First-principles data

Within r2SCAN+rVV10, polar orthorhombic (Pca21) ZrO2 with Y on 6.25% of the cation sites and compensating vacancies on 1.56% of the O sites (coherently strained (001) film, -3% biaxial, disorder represented by one Zr30Y2O63 quasirandom cell, single ferroelectric domain, 1-axis long, 3-axis parallel to the fluorite-referenced polarization) (remark: not checked against measurements; functionals disagree widely) is found to have a piezoelectric constant e33 of -0.64 C/m².